Q: What does r²SCAN+rVV10 give for acetylacetone (enol) adsorbed on AlN(10-10), with one OH on each top Al and one H on each top N (molecular adsorbate, areal density 1.08 nm⁻²) (remark: the surface is metastable, as it has a lower form)?
A: The shortest hydrogen bond (O-H···O, from the surface's H to the acceptor) is 1.84 Å and the largest change in O-H bond length on adsorption is -0.018 Å.